r2SCAN+rVV10 predicts that NEt3 adsorbed on bare TiN(100) (associative (non-dissociative) adsorption at 0.86 nm⁻²) has a minimum N-Ti distance between adsorbate N and surface Ti of 2.61 Å, a largest adsorption-induced change in C-N bond length of 0.023 Å and a largest adsorption-induced change in C-H bond length of -0.014 Å.
optB88-vdW gives clean C54-TiSi$_2$(001) with adsorbed NH$_2$ (associative (non-dissociative) adsorption at 0.64 nm⁻²) (remark: the thin slab distorts; the surface is metastable, as it has a lower form) a minimum N-Ti distance between adsorbate N and surface Ti of 2.25 Å.
r2SCAN+rVV10 gives adsorbed N$_2$O on clean anatase-TiO$_2$(101) (associative (non-dissociative) adsorption at 0.86 nm⁻²) a minimum N-Ti distance between adsorbate N and surface Ti of 2.50 Å, a largest adsorption-induced change in N-O bond length of -0.011 Å and a largest change in nitrogen-nitrogen bond length on adsorption of 0.000 Å.
vdW-DF2 predicts that NH$_2$ on clean Ti(0001) (associative (non-dissociative) adsorption at 0.84 nm⁻²) (remark: at best metastable, as a reacted form is lower in r2SCAN+rVV10) has a minimum N-Ti distance between adsorbate N and surface Ti of 2.20 Å.
rev-vdW-DF2 gives the SiBrN(CH$_3$)$_2$/TiSi(210) adsorption system (Si-terminated surface, crystal axes chosen so that b < c < a) a nearest surface Ti distance from adsorbate N of 2.34 Å, a nearest surface Ti distance from adsorbate Si of 2.42 Å, a d$_{min}$(Si_ads-Si_surf) of 2.65 Å, a nearest surface Ti distance from adsorbate Br of 2.77 Å, a max. C-N bond length (adsorbate) of 1.49 Å and a d(N–Si) in the adsorbate of 1.83 Å.